DFT results

| Compound | Space group | Case | Method | Remark | γ_surf [J/m²] |
|---|---|---|---|---|---|
| HfTa3Si2 | Fmm2 | (110) surface, 6.6 Å film | r2SCAN+SOC | doubtful: it includes the strain energy of another functional's geometry | 2.62 |
| CsAsH | C2/m | (010) surface, 5.6 Å film | r²SCAN | - | 0.29 |
| (100)-oriented orthorhombic AuCaSr2 surface | Pnma, No. 62 | 11.9 Å slab | SevenNet-0 (machine-learned potential) | - | 0.31 |
| (110)-oriented tetragonal Ca2LaMg3 surface | P4/mmm, No. 123 | 11.0 Å slab | r2SCAN+SOC | - | 0.68 |
| (10-10)-oriented hexagonal BRu surface | P63/mmc, No. 194 | 4.9 Å slab | r2SCAN+SOC | doubtful: it includes the strain energy of another functional's geometry | 2.34 |
| (100)-oriented tetragonal C3Nb2Ta surface | P4/nmm, No. 129 | 6.3 Å slab | PET-OMAD-S (machine-learned potential) | - | 3.32 |
| (001)-oriented monoclinic IrLi2Na2O4 surface | C2/m, No. 12 | 18.0 Å slab | MACE-MPA-0 (machine-learned potential) | - | 0.35 |
| (100)-oriented monoclinic AgO2Rb surface | C2/c, No. 15 | 13.1 Å slab | HSE | - | 0.41 |
| Mn2Fe5Co | I4mm | (100) surface, 5.9 Å film | PET-OMat-S (machine-learned potential) | - | 2.49 |
| (11-20)-oriented trigonal ordered Mg0.25Zn0.75Te surface | P3m1, No. 156 | 8.7 Å slab | DFT-LDA | doubtful: it includes the strain energy of another functional's geometry | 0.38 |
| (100)-oriented monoclinic AgBr2I surface | C2/m, No. 12 | 11.0 Å slab | PBEsol+D3(BJ) | doubtful: it includes the strain energy of another functional's geometry | 0.27 |
| (010)-oriented monoclinic AsGa3In2P4 surface | Cm, No. 8 | 6.0 Å slab | r²SCAN | - | 0.80 |